Simulation summary

With HSE06+D3(BJ), we obtain for Te substituting for Se (site 3 of 3) in Sb4Se3 [R-3m] (5.56% Te) a DOS near EF (about ±0.4 eV) of 0.083 states/eV per atom.

With PBEsol, we obtain for RbNa₂ReO₄ [I4̄] a relative permittivity εr (electronic contribution, averaged over directions) of 3.271 and a long-wavelength index of refraction (isotropic average) of 1.809.

Calculations on Ir substituting for Mg in LiNbO3-type MgTiO3 [R3c] (1 in 8) with r2SCAN yield a net spin magnetic moment per cell of 1 μB and a largest single-site spin moment (m_max) of 0.113 μB.

Calculations on the (112̄0) facet of CaHg₂ [P6/mmm] (12.2 Å film) with BLYP (remark: doubtful) yield a DOS near EF (about ±0.2 eV) of 0.554 states/eV per atom.